DFT results

Task: estimate the DFT-r2SCAN result for Si2CSn (Fmm2) (+3.6% biaxial strain in the (001) plane).
Answer: energy relative to the unstrained cell 30.15 meV/atom and mean in-plane stress, positive in tension 6.866 GPa

Q: What does DFT (LDA) give for MgRb2CsBr5 (Immm) (+1.5% biaxial strain in the (100) plane, other dimensions held)?
A: The energy relative to the unstrained cell is 2.419 meV/atom and the mean in-plane stress, positive in tension is 0.714 GPa.

Q: What does DFT-r2SCAN give for MgZnS2 (P3m1) (+1% uniaxial strain along [1-100])?
A: The energy relative to the unstrained cell is 0.485 meV/atom and the uniaxial stress, positive in tension is 0.738 GPa.

Q: What does PET-OMat-S (machine-learned potential) give for Zn4CdTe5 (P3m1) (+2% biaxial strain in the (0001) plane)?
A: The energy relative to the unstrained cell is 6.441 meV/atom and the mean in-plane stress, positive in tension is 1.607 GPa.